Compound  Space group  Case  Method  Remark  Reciprocal of the direction-averaged inverse hole effective mass [mₑ]
nitrogen (N)  #194  at 1 GPa  LDA  doubtful  2.356
LiAlZr2O6  Pmm2  -  r2SCAN  doubtful  1.811